Calculated properties

Formula  Space group  Method  Elastic constant (C11) [GPa]  Elastic constant (C12) [GPa]  Elastic constant (C13) [GPa]  Elastic constant (C33) [GPa]  Elastic constant (C44) [GPa]  Elastic constant (C66) [GPa]
CrRh2Ir5  I4/mmm  r²SCAN  525  226  210  520  241  248